Computed values

| Formula | Symmetry | System | Method | Remark | Result |
|---|---|---|---|---|---|
| rhombohedral CdKBr3 | R-3 | - | r2SCAN+rVV10 | - | formation energy -1.4 eV per atom |
| orthorhombic MnThB4 | Cmmm | - | DFT (r2SCAN) | - | largest atomic moment 2.49 μB; magnetisation 0.00 T; size of the spin polarisation at Fermi level 0.0 %; lead of parallel spins over the best other order -5 meV per magnetic atom |
| hexagonal Be5Nb | P6/mmm | without spin polarization | DFT (r2SCAN) | - | density 4.01 g/cm³; cohesive energy 4.45 eV/atom; states at Fermi level 0.33 per eV per atom |
| orthorhombic ScFeLiS3 | Cmc21 | - | r2SCAN+rVV10 | - | formation energy -1.4 eV per atom |
| K3NaFeCl6 | P21/m | - | r2SCAN+U | the magnetic order is undecided | net magnetic moment 0.4 μB per atom |
| Zr2NiGa3 | Cm | - | DFT (r2SCAN) | - | formation energy -0.7 eV per atom |
| orthorhombic InAgOCl2 | Pmmn | - | hybrid DFT (HSE06) | - | calculated least direct gap 2.61 eV |
| orthorhombic PtK2P2 | Cmcm | compare: mixture | DFT-PBEsol | - | volume in PBEsol 25.70 Å³ per atom; formation energy in PBEsol -0.531 eV per atom |